Computed values

Within PBE0-D3(BJ)/SMD//B3LYP-D4, the oxidation of the germanium model compound GeH₂(GeH₃)–GeH₃ at its Ge–Ge bond with AcOOH in water (single-step oxidation in 1 M etchant, 3 extra water molecules treated explicitly) (remark: this method missed its lab check) is found to have a ΔG of the reactant complex vs. separated reactants (25 °C) of 20.3 kJ mol⁻¹, a Gibbs energy of the transition state relative to the separated reactants (2 Ge-O bonds form, Ge-Ge breaks and O-O breaks, 25 °C) of 134.3 kJ/mol and a ΔGPC relative to isolated reactants (T = 25 °C) of -316.3 kJ mol⁻¹.

the aqueous cleavage of the Ge-Ge bond of Ge(OGeH3)3-GeH3 (a cluster model of germanium under its native oxide) by water (3 further explicit waters, in pure water, associative path) was studied in ωB97M-V/SMD//B3LYP-D4 (remark: this method missed its lab check), where its ΔG of the reactant complex vs. separated reactants (25 °C) equals 13.1 kJ mol⁻¹, its free energy of intermediate 1 (adduct) at 25 °C with respect to the separated reactants equals 94.9 kJ mol⁻¹, its Gibbs free energy of TS2 (Ge–Ge bond cleavage) relative to the separated reactants at 25 °C equals 155.4 kJ mol⁻¹, its G(INT2) − G(separated reactants) at 25 °C (bond broken, new group on the center) equals 140.4 kJ mol⁻¹, its Gibbs free energy change at 25 °C from the separated reactants to the third transition state (2 H transfers) equals 148.7 kJ mol⁻¹ and its ΔGPC relative to isolated reactants (T = 25 °C) equals 9.1 kJ mol⁻¹.

Si(OSiH₃)(CH₃)₂–OSiH₃ + HF₂⁻(aq) (Si–O cleavage, low-k SiCOH cluster model) (3 additional explicit water molecules, 1 M etchant, associative mechanism) was studied in ωB97M-V/C-PCM//B3LYP-D4 (remark: this method missed its lab check), where its ΔG of the reactant complex vs. separated reactants (25 °C) equals 37.5 kJ mol⁻¹, its ΔG_TS1 relative to the sum of the isolated reactants (Si–F bond making, T = 25 °C) equals 85.8 kJ mol⁻¹, its free energy of the adduct intermediate relative to the isolated reactants at 25 °C equals 59.7 kJ mol⁻¹, its Gibbs free energy ΔG at 25 °C of the second transition state, in which the Si–O bond breaks and H is transferred, referenced to infinitely separated reactants equals 75.8 kJ mol⁻¹ and its ΔGPC relative to isolated reactants (T = 25 °C) equals 44.9 kJ mol⁻¹.

Si–O bond cleavage in Si(CH₃)₃-OSi(OH)₃ (silylated oxide or low-k film cluster model) by NH₂O⁻ in aqueous solution (3 additional explicit water molecules, 1 M etchant, associative mechanism) was studied in PBE0-D3(BJ)/SMD//B3LYP-D4 (remark: this method missed its lab check), where its ΔG of the reactant complex vs. separated reactants (25 °C) equals -28.3 kJ mol⁻¹, its ΔG_TS1 relative to the sum of the isolated reactants (Si–O bond making, T = 25 °C) equals 74.0 kJ mol⁻¹, its free energy of the adduct intermediate relative to the isolated reactants at 25 °C equals 52.2 kJ mol⁻¹, its Gibbs energy of the Si–O cleavage transition state (TS2) at 25 °C measured from the reactants at infinite separation equals 68.9 kJ mol⁻¹ and its ΔGPC relative to isolated reactants (T = 25 °C) equals 10.8 kJ mol⁻¹.

the aqueous cleavage of the Si-N bond of Si(OH)3-NH2 (a cluster model of silicon nitride) by water (2 further explicit waters, in pure water, associative path) was studied in DLPNO-CCSD(T)/CBS//B3LYP-D4 plus ωB97M-V/SMD solvation (remark: this method missed its lab check), where its ΔG of the reactant complex vs. separated reactants (25 °C) equals 12.0 kJ mol⁻¹, its Gibbs free energy of the first transition state (Si-O bond formation and 2 H transfers) relative to the separated reactants at 25 °C equals 68.1 kJ mol⁻¹, its free energy of the adduct intermediate relative to the isolated reactants at 25 °C equals -5.0 kJ mol⁻¹, its Gibbs energy of the Si–N cleavage transition state (TS2) at 25 °C measured from the reactants at infinite separation equals 7.8 kJ mol⁻¹ and its ΔGPC relative to isolated reactants (T = 25 °C) equals -32.7 kJ mol⁻¹.

the aqueous cleavage of the Si-O bond of Si(OSiH3)2(CH3)-OSiH3 (a cluster model of a low-k organosilicate) by acid hydrolysis with H3O⁺ (3 further explicit waters, etchant at 1 mol/L, associative path) was studied in r²SCAN-D4/SMD//B3LYP-D4 (remark: this method missed its lab check; probably too high, as the hydronium must stay beside the bond), where its ΔG of the reactant complex vs. separated reactants (25 °C) equals 40.0 kJ mol⁻¹, its Gibbs free energy of the first transition state (Si-O bond formation and H transfer) relative to the separated reactants at 25 °C equals 95.1 kJ mol⁻¹, its free energy of the adduct intermediate relative to the isolated reactants at 25 °C equals 87.4 kJ mol⁻¹, its Gibbs energy of the Si–O cleavage transition state (TS2) at 25 °C measured from the reactants at infinite separation equals 93.2 kJ mol⁻¹ and its ΔGPC relative to isolated reactants (T = 25 °C) equals 55.9 kJ mol⁻¹.

the aqueous cleavage of the Sb-O bond of Sb(OH)2-OSb(OH)2 (a cluster model of the native oxide of a III-V compound of Sb) by HF (3 further explicit waters, etchant at 1 mol/L, associative path) was studied in PBE0-D3(BJ)/SMD//B3LYP-D4 (remark: this method missed its lab check), where its ΔG of the reactant complex vs. separated reactants (25 °C) equals 9.7 kJ mol⁻¹, its free energy of intermediate 1 (adduct) at 25 °C with respect to the separated reactants equals 25.9 kJ mol⁻¹, its ΔG(TS2, 2 H transfers) vs. separated reactants at 25 °C equals 28.5 kJ mol⁻¹, its Gibbs free energy of the second intermediate (adduct) relative to the separated reactants at 25 °C equals 1.2 kJ mol⁻¹ and its ΔGPC relative to isolated reactants (T = 25 °C) equals 1.2 kJ mol⁻¹.

aqueous Si-N bond rupture in the Si(OSiH₃)₂(OH)-NHSiH₃ cluster model of Si oxynitride with HF as the etching species (3 additional explicit water molecules, 1 M etchant, associative mechanism) was studied in ωB97M-V/C-PCM//B3LYP-D4 (remark: this method missed its lab check), where its ΔG of the reactant complex vs. separated reactants (25 °C) equals 32.2 kJ mol⁻¹, its Gibbs free energy of the first transition state (Si-F bond formation and H transfer) relative to the separated reactants at 25 °C equals 61.0 kJ mol⁻¹, its free energy of intermediate 1 (adduct) at 25 °C with respect to the separated reactants equals 54.5 kJ mol⁻¹, its Gibbs free energy of the second intermediate (adduct) relative to the separated reactants at 25 °C equals 3.7 kJ mol⁻¹, its ΔG‡ for Si-N bond cleavage via TS3 measured from the separated reactants at 25 °C equals -0.1 kJ mol⁻¹ and its ΔGPC relative to isolated reactants (T = 25 °C) equals -13.3 kJ mol⁻¹.

Within ωB97M-V/SMD//B3LYP-D4, the hydrolytic scission of the Si–Si bond of the silicon model cluster Si(OH)₃-SiH₃ in water with assistance from ethylenediamine (EDA) (3 additional explicit water molecules, 1 M etchant, associative mechanism) (remark: this method missed its lab check) is found to have a ΔG of the reactant complex vs. separated reactants (25 °C) of -2.1 kJ mol⁻¹, a Gibbs free energy of the first transition state (Si-O bond formation and 2 H transfers) relative to the separated reactants at 25 °C of 49.2 kJ mol⁻¹, a free energy of intermediate 1 (adduct) at 25 °C with respect to the separated reactants of 35.4 kJ mol⁻¹, a Gibbs free energy of TS2 (Si–Si bond cleavage) relative to the separated reactants at 25 °C of 39.5 kJ mol⁻¹, a G(INT2) − G(separated reactants) at 25 °C (bond broken, new group on the center) of -2.8 kJ mol⁻¹ and a ΔG(INT3) vs. separated reactants (bond broken, new group on the center, 25 °C) of -0.4 kJ mol⁻¹.

Within LC-ωPBE-D3(BJ)/SMD//B3LYP-D4, the reaction of the SiGe model cluster SiH₂(GeH₃)-GeH₃ with OH⁻ and N(CH₃)₄⁺ in water that breaks the Si–Ge bond (associative route in 1 M pre-associated etchant with 3 extra explicit solvent waters) (remark: this method missed its lab check) is found to have a ΔG of the reactant complex vs. separated reactants (25 °C) of 22.2 kJ mol⁻¹, a free energy of intermediate 1 (adduct) at 25 °C with respect to the separated reactants of 32.5 kJ mol⁻¹, a G(INT2) − G(separated reactants) at 25 °C (bond broken, new group on the center) of 32.4 kJ mol⁻¹, a G(TS3, H transfer) − G(isolated reactants) at 25 °C of 31.6 kJ mol⁻¹ and a ΔGPC relative to isolated reactants (T = 25 °C) of -50.1 kJ mol⁻¹.

Within LC-ωPBE-D3(BJ)/SMD//B3LYP-D4, HF-induced Si–Cl bond rupture in SiCl₃-Cl in aqueous media (3 additional explicit water molecules, 1 M etchant, associative mechanism) (remark: this method missed its lab check) is found to have a ΔG of the reactant complex vs. separated reactants (25 °C) of 34.4 kJ mol⁻¹, a Gibbs free energy of the first transition state (Si-F bond formation and 2 H transfers) relative to the separated reactants at 25 °C of 61.8 kJ mol⁻¹, a free energy of the adduct intermediate relative to the isolated reactants at 25 °C of 3.9 kJ mol⁻¹, a Gibbs energy of the Si–Cl cleavage transition state (TS2) at 25 °C measured from the reactants at infinite separation of 19.2 kJ mol⁻¹ and a ΔGPC relative to isolated reactants (T = 25 °C) of -2.4 kJ mol⁻¹.

Within ωB97M-V/SMD//B3LYP-D4, the Si-N bond-breaking reaction in wet etching of silicon nitride (modeled as a SiF₃-N(SiH₃)₂ cluster) by aqueous HF₂⁻ with NH₄⁺ (associative route in 1 M pre-associated etchant with 3 extra explicit solvent waters) (remark: this method missed its lab check) is found to have a ΔG of the reactant complex vs. separated reactants (25 °C) of 28.6 kJ mol⁻¹, a free energy of intermediate 1 (adduct) at 25 °C with respect to the separated reactants of -22.0 kJ mol⁻¹, a G(TS2) − G(separated reactants) for the Si–F bond-forming and H-transfer step at 25 °C of 5.5 kJ mol⁻¹, a Gibbs free energy of the second intermediate (adduct) relative to the separated reactants at 25 °C of -8.2 kJ mol⁻¹, a Gibbs free energy change at 25 °C from the separated reactants to the third transition state (2 H transfers) of -3.6 kJ mol⁻¹ and a G_rel of the 3rd intermediate (adduct, T = 25 °C, zero at isolated reactants) of -63.0 kJ mol⁻¹.

Within r²SCAN-D4/SMD//B3LYP-D4, the aqueous cleavage of the Hf-O bond of Hf(OH)3-OAl(OH)2(H2O) (a cluster model of doped or mixed HfO2) by HF2⁻ (3 further explicit waters, etchant at 1 mol/L, a path on which the metal first binds the new group) (remark: this method missed its lab check; includes the metal's uptake of water; the metal may hold too few waters; forms with a further bridge, which can be much lower, were left out) is found to have a ΔG of the reactant complex vs. separated reactants (25 °C) of -73.9 kJ mol⁻¹, a ΔG_TS1 relative to the sum of the isolated reactants (Hf–F bond making, T = 25 °C) of -37.7 kJ mol⁻¹, a free-energy difference at 25 °C (first intermediate, with the bond intact and a non-water entering group attached to the metal, minus separated reactants) of -114.2 kJ mol⁻¹, a ΔG of TS2 vs. separated reactants (Hf–F formation, 25 °C) of -60.8 kJ mol⁻¹, a G(INT2) − G(separated reactants) at 25 °C (bond intact, new non-aqua ligand on the metal) of -139.7 kJ mol⁻¹ and a ΔG‡ for Hf-O bond cleavage via TS3 measured from the separated reactants at 25 °C of -89.3 kJ mol⁻¹.

Within PBE0-D3(BJ)/SMD//B3LYP-D4, the aqueous cleavage of the V-O bond of VO(OH)2-OVO(OH)2 (a cluster model of V2O5) by acid hydrolysis with H3O⁺ (3 further explicit waters, etchant at 1 mol/L, hydrolysis) (remark: this method missed its lab check; probably too high, as the hydronium must stay beside the bond; includes the metal's uptake of water; the metal may hold too few waters; forms with a further bridge, which can be much lower, were left out) is found to have a ΔG of the reactant complex vs. separated reactants (25 °C) of 37.6 kJ mol⁻¹, a ΔGTS relative to the free reactants for V–O bond scission at 25 °C of 72.2 kJ mol⁻¹ and a ΔGPC relative to isolated reactants (T = 25 °C) of 49.2 kJ mol⁻¹.

Within DLPNO-CCSD(T)/CBS//B3LYP-D4 plus ωB97M-V/SMD solvation, the reaction SiH(GeH₃)F-H + F⁻ (Si-H cleavage, aqueous, SiGe cluster model) (3 additional explicit water molecules, 1 M etchant, associative mechanism) (remark: this method missed its lab check) is found to have a ΔG of the reactant complex vs. separated reactants (25 °C) of 41.8 kJ mol⁻¹, a free energy of the adduct intermediate relative to the isolated reactants at 25 °C of 6.1 kJ mol⁻¹, a Gibbs energy of the second transition state relative to the separated reactants (Si-O forms, Si-H breaks and 2 H transfers, 25 °C) of 103.2 kJ/mol and a ΔGPC relative to isolated reactants (T = 25 °C) of -80.0 kJ mol⁻¹.

Within ωB97M-V/C-PCM//B3LYP-D4, NH₂OH-induced Si-O bond rupture in the SiF₃-OSi(OH)₃ cluster model of SiO₂ in aqueous media with the reagent's O as the donor atom (3 additional explicit water molecules, 1 M etchant, associative mechanism) (remark: this method missed its lab check) is found to have a ΔG of the reactant complex vs. separated reactants (25 °C) of 16.3 kJ mol⁻¹, a Gibbs free energy of the first transition state (Si-O bond formation and H transfer) relative to the separated reactants at 25 °C of 25.8 kJ mol⁻¹, a free energy of intermediate 1 (adduct) at 25 °C with respect to the separated reactants of -15.5 kJ mol⁻¹, a ΔG of TS2 vs. separated reactants (Si–O formation, 25 °C) of 4.2 kJ mol⁻¹, a Gibbs free energy of the second intermediate (adduct) relative to the separated reactants at 25 °C of -7.2 kJ mol⁻¹ and a ΔG‡(TS3) relative to separated reactants (Si–O scission + 2 H transfers, 25 °C) of 28.1 kJ mol⁻¹.

Within ωB97M-V/C-PCM//B3LYP-D4, the aqueous cleavage of the Si-Si bond of SiH(OH)-SiH2 in the ring SiH(OH)(SiH2)3 (a cluster model of amorphous silicon) by water (3 further explicit waters, in pure water, direct path with no adduct) (remark: this method missed its lab check) is found to have a ΔG of the reactant complex vs. separated reactants (25 °C) of 17.1 kJ mol⁻¹, a ΔG‡ relative to separated reactants at 25 °C (TS1: Si–O forming, Si–Si breaking, H transfer) of 67.8 kJ mol⁻¹, a relative Gibbs energy ΔG of the intermediate (bond cleaved, incoming group bound to the central atom, 25 °C, separated reactants as zero) of 34.4 kJ mol⁻¹, a ΔG(TS2, 2 H transfers) vs. separated reactants at 25 °C of 38.5 kJ mol⁻¹ and a ΔGPC relative to isolated reactants (T = 25 °C) of -124.5 kJ mol⁻¹.

the Ge–H oxidation reaction between GeF₃-H and H₂O₂ in water (microsolvated by 3 additional H2O, c(etchant) = 1 mol/L, oxidation in multiple steps) was studied in DLPNO-CCSD(T)/CBS//B3LYP-D4 plus ωB97M-V/SMD solvation (remark: this method missed its lab check), where its ΔG of the reactant complex vs. separated reactants (25 °C) equals 38.9 kJ mol⁻¹, its Gibbs energy of the first transition state relative to the separated reactants (2 Ge-O bonds form, 25 °C) equals 55.5 kJ/mol, its free energy of intermediate 1 (adduct) at 25 °C with respect to the separated reactants equals 31.1 kJ mol⁻¹, its Gibbs free energy of the second intermediate (adduct) relative to the separated reactants at 25 °C equals 61.5 kJ mol⁻¹, its Gibbs energy of the third transition state relative to the separated reactants (H-O forms, Ge-H breaks and O-O breaks, 25 °C) equals 125.3 kJ/mol and its ΔGPC relative to isolated reactants (T = 25 °C) equals -368.8 kJ mol⁻¹.

Within LC-ωPBE-D3(BJ)/SMD//B3LYP-D4, the reaction of H₃PO₄ with Ti(OH)₃–OTi(OH)₃ (model compound for TiO₂) that cleaves the Ti–O linkage in aqueous solution (extra explicit waters: 3, etchant: 1 M, path: new group binds to the metal first) (remark: this method missed its lab check; includes the metal's uptake of water; the metal may hold too few waters; forms with a further bridge, which can be much lower, were left out) is found to have a ΔG of the reactant complex vs. separated reactants (25 °C) of -3.1 kJ mol⁻¹, a ΔG_TS1 relative to the sum of the isolated reactants (Ti–O bond making, T = 25 °C) of 5.9 kJ mol⁻¹, a free-energy difference at 25 °C (first intermediate, with the bond intact and a non-water entering group attached to the metal, minus separated reactants) of -28.5 kJ mol⁻¹, a ΔG of TS2 vs. separated reactants (Ti–O formation, 25 °C) of -10.2 kJ mol⁻¹, a G(INT2) − G(separated reactants) at 25 °C (bond intact, new non-aqua ligand on the metal) of -32.5 kJ mol⁻¹ and a G(TS3, H transfer) − G(isolated reactants) at 25 °C of 2.2 kJ mol⁻¹.

the aqueous cleavage of the Ge-Te bond of GeH2(OH)-TeGeH3 (a cluster model of GeTe) by acid hydrolysis with H3O⁺ (3 further explicit waters, etchant at 1 mol/L, direct path with no adduct) was studied in r²SCAN-D4/SMD//B3LYP-D4 (remark: this method missed its lab check; probably too high, as the hydronium must stay beside the bond), where its ΔG of the reactant complex vs. separated reactants (25 °C) equals 19.6 kJ mol⁻¹, its Gibbs energy of the first transition state relative to the separated reactants (3 H transfers, 25 °C) equals 91.0 kJ/mol, its free energy of the intermediate before bond cleavage with respect to the isolated reactants at 25 °C equals 90.6 kJ mol⁻¹, its Gibbs energy of the second transition state relative to the separated reactants (Ge-O forms and Ge-Te breaks, 25 °C) equals 98.2 kJ/mol and its ΔGPC relative to isolated reactants (T = 25 °C) equals 54.5 kJ mol⁻¹.

Within ωB97M-V/SMD//B3LYP-D4, the aqueous cleavage of the Si-O bond of Si(OH)2F-OSiH3 (a cluster model of SiO2) by HF with HCl (3 further explicit waters, etchant at 1 mol/L, its parts already together, associative path) (remark: this method missed its lab check) is found to have a ΔG of the reactant complex vs. separated reactants (25 °C) of 15.0 kJ mol⁻¹, a Gibbs free energy of the first transition state (Si-F bond formation and H transfer) relative to the separated reactants at 25 °C of 44.6 kJ mol⁻¹, a free energy of intermediate 1 (adduct) at 25 °C with respect to the separated reactants of 23.8 kJ mol⁻¹, a free energy of the hydrogen-transfer transition state TS2 with respect to the isolated reactants at 25 °C of 32.0 kJ mol⁻¹, a Gibbs free energy of the second intermediate (adduct) relative to the separated reactants at 25 °C of 31.8 kJ mol⁻¹ and a ΔGPC relative to isolated reactants (T = 25 °C) of 4.6 kJ mol⁻¹.

the aqueous cleavage of the Si-O bond of Si(OH)3-OSiH3 (a cluster model of SiO2) by OH⁻ (3 further explicit waters, etchant at 1 mol/L, associative path) was studied in LC-ωPBE-D3(BJ)/SMD//B3LYP-D4 (remark: this method missed its lab check), where its ΔG of the reactant complex vs. separated reactants (25 °C) equals -13.7 kJ mol⁻¹, its Gibbs free energy of the first transition state (Si-O bond formation and H transfer) relative to the separated reactants at 25 °C equals 46.1 kJ mol⁻¹, its free energy of the adduct intermediate relative to the isolated reactants at 25 °C equals 13.4 kJ mol⁻¹, its Gibbs energy of the Si–O cleavage transition state (TS2) at 25 °C measured from the reactants at infinite separation equals 36.8 kJ mol⁻¹ and its ΔGPC relative to isolated reactants (T = 25 °C) equals -7.7 kJ mol⁻¹.

the rupture of the Si–N bond of SiH₂(NH₂)–NHSiH₃ (a model compound for polysilazane or hydrogen-rich nitride) by the combined action of HF and H₃O⁺ in aqueous media (associative route in 1 M pre-associated etchant with 3 extra explicit solvent waters) was studied in ωB97M-V/C-PCM//B3LYP-D4 (remark: this method missed its lab check), where its ΔG of the reactant complex vs. separated reactants (25 °C) equals -30.6 kJ mol⁻¹, its free energy of intermediate 1 (adduct) at 25 °C with respect to the separated reactants equals -36.1 kJ mol⁻¹, its ΔG(TS2, 4 H transfers) vs. separated reactants at 25 °C equals -15.5 kJ mol⁻¹, its Gibbs free energy of the second intermediate (adduct) relative to the separated reactants at 25 °C equals -69.1 kJ mol⁻¹, its ΔG‡ of TS3 for Si–F formation with H transfer at 25 °C, measured from the separated reactants equals -46.0 kJ mol⁻¹ and its G_rel of the 3rd intermediate (adduct, T = 25 °C, zero at isolated reactants) equals -76.5 kJ mol⁻¹.

Within r²SCAN-D4/SMD//B3LYP-D4, the aqueous cleavage of the Si-O bond of SiF3-OSi(OH)2F (a cluster model of SiO2) by water (3 further explicit waters, in pure water, associative path) (remark: this method missed its lab check) is found to have a ΔG of the reactant complex vs. separated reactants (25 °C) of 1.8 kJ mol⁻¹, a ΔG_TS1 relative to the sum of the isolated reactants (Si–O bond making, T = 25 °C) of 10.6 kJ mol⁻¹, a free energy of intermediate 1 (adduct) at 25 °C with respect to the separated reactants of -6.6 kJ mol⁻¹, a free energy of the hydrogen-transfer transition state TS2 with respect to the isolated reactants at 25 °C of -6.2 kJ mol⁻¹, a Gibbs free energy of the second intermediate (adduct) relative to the separated reactants at 25 °C of -7.1 kJ mol⁻¹ and a G_rel of the 3rd intermediate (adduct, T = 25 °C, zero at isolated reactants) of 12.8 kJ mol⁻¹.